tetragonal germanium(IV) oxide, vacancy–F complex (VGe–FO), charge -2, spin 1/2, about Cs symmetry, nucleus: Ge with 6 O at 1.86 to 1.91 Å, 1.91 Å from the atom with the most spin; r²SCAN on HSE06 geometries; ⁷³Ge quadrupolar coupling constant: 11.7 MHz; net spin within the atom's Voronoi cell: -0.009 electrons
alpha-quartz silicon(IV) oxide (P3221), H–Ge complex (H_i–Ge_Si), charge 0, spin 1/2, about C1 symmetry, nucleus: Ge with 3 O at 1.74 to 1.80 Å, part of the defect and with the most spin; PBEsol on HSE06 geometries (remark: this charge is never the stable one); ⁷³Ge quadrupolar coupling constant: -14.1 MHz; net spin within the atom's Voronoi cell: 0.496 electrons
β-Si3N4 (P63/m), Ge on N's site, charge 0, spin 1/2, on the N site with 3 Si at a mean 1.73 Å, about C3h symmetry, nucleus: Ge with 3 Si at 2.14 Å, part of the defect and with the most spin; DD-PBE0 on HSE06 geometries (remark: this charge is never the stable one); ⁷³Ge quadrupolar coupling constant: -109 MHz; net spin within the atom's Voronoi cell: 0.538 electrons
wurtzite gallium mononitride (P63mc), vacancy–Ge complex (VGa–GeGa), charge -1, spin 1/2, about Cs symmetry, nucleus: Ge with 4 N at 1.79 to 1.91 Å, part of the defect, 5.12 Å from the atom with the most spin; PBEsol on HSE06 geometries; ⁷³Ge quadrupolar coupling constant: 35.9 MHz; net spin within the atom's Voronoi cell: 0.000 electrons